Simulation summary

Task: estimate the PBEsol result for the (110) face of TaMn2Al (space group Fm-3m, #225) (6.3 Å thick layer).
Answer: average nearest-neighbor distance 2.537 Å, film thickness (nucleus to nucleus) 4.339 Å and minimum atomic pair distance r_min 2.519 Å

Q: What does LDA give for the (11-20) face of La2NiSi3 (space group P-6m2, #187) (6.0 Å thick layer)?
A: The average nearest-neighbor distance is 2.523 Å, the film thickness (nucleus to nucleus) is 4.186 Å and the minimum atomic pair distance r_min is 2.196 Å.

Task: estimate the PBE result for the (100) surface of RuNiGe2 (space group P21) (4.8 Å film).
Answer: average nearest-neighbor distance 2.429 Å, film thickness (nucleus to nucleus) 3.262 Å and minimum atomic pair distance r_min 2.412 Å

Q: What does PBEsol give for the (001) face of tungsten digermanide (WGe2) (space group I4/mmm, #139) (16.4 Å thick layer)?
A: The average nearest-neighbor distance is 2.676 Å, the film thickness (nucleus to nucleus) is 15.08 Å and the minimum atomic pair distance r_min is 2.654 Å.

Task: estimate the PBEsol result for the (10-10) face of L11 NiCu (4.3 Å thick layer).
Answer: average nearest-neighbor distance 2.366 Å, film thickness (nucleus to nucleus) 3.296 Å and minimum atomic pair distance r_min 2.337 Å

Task: estimate the PBEsol result for the (010) surface of WMo4 (space group Fmmm) (8.9 Å film).
Answer: average nearest-neighbor distance 2.649 Å, film thickness (nucleus to nucleus) 6.529 Å and minimum atomic pair distance r_min 2.640 Å

Q: What does PBE give for the (010) face of Cs3OCl (space group Pnma, #62) (9.0 Å thick layer)?
A: The average nearest-neighbor distance is 2.816 Å, the film thickness (nucleus to nucleus) is 7.745 Å and the minimum atomic pair distance r_min is 2.550 Å.

Q: What does r2SCAN give for the (0001) face of gallium monoarsenide (GaAs) (space group R-3m, #166) (20.0 Å thick layer)?
A: The average nearest-neighbor distance is 2.464 Å, the film thickness (nucleus to nucleus) is 17.60 Å and the minimum atomic pair distance r_min is 2.459 Å.

Q: What does PBE+D3(BJ) give for a sheet of YCI (space group C2/m) (2 layers)?
A: The average nearest-neighbor distance is 2.246 Å, the thickness t measured between outermost atomic centres is 17.33 Å and the average layer spacing d_avg is 10.37 Å.

Q: What does PBEsol give for a (11-20) surface slab of niobium diboride (NbB2) (thickness of about 9 Å, with substitution of the outermost Nb by Hf)?
A: The average nearest-neighbor distance is 1.977 Å, the thickness t measured between outermost atomic centres is 7.880 Å and the first-neighbor distance from a substitutional site to the film's host atoms is 2.455 Å.

Q: What does PBEsol give for the (100) face of epsilon-Au3In (4.7 Å thick layer)?
A: The average nearest-neighbor distance is 2.904 Å, the film thickness (nucleus to nucleus) is 2.498 Å and the minimum atomic pair distance r_min is 2.865 Å.

Task: estimate the r2SCAN result for the (0001) face of α-gallium sesquioxide (space group R-3c, #167) (9.0 Å thick layer).
Answer: average nearest-neighbor distance 1.878 Å, film thickness (nucleus to nucleus) 6.956 Å and minimum atomic pair distance r_min 1.779 Å

Q: What does PBEsol give for the (001) surface of TiGeSi (space group C2/c) (10.8 Å film)?
A: The average nearest-neighbor distance is 2.556 Å, the film thickness (nucleus to nucleus) is 9.027 Å and the minimum atomic pair distance r_min is 2.484 Å.

Q: What does rev-vdW-DF2 give for a 2D sheet of 2H-molybdenum(IV) telluride (space group P63/mmc, #194) (2L)?
A: The average nearest-neighbor distance is 2.732 Å, the thickness t measured between outermost atomic centres is 10.71 Å and the average layer spacing d_avg is 7.085 Å.

Q: What does r2SCAN give for the (110) surface of Rb2SiF6 (space group Fm-3m) (6.1 Å film)?
A: The average nearest-neighbor distance is 1.956 Å, the film thickness (nucleus to nucleus) is 5.084 Å and the minimum atomic pair distance r_min is 1.681 Å.

Q: What does PBEsol give for the (0001) face of YbMg2Sb2 (space group P-3m1, #164) (22.2 Å thick layer)?
A: The average nearest-neighbor distance is 2.885 Å, the film thickness (nucleus to nucleus) is 19.78 Å and the minimum atomic pair distance r_min is 2.747 Å.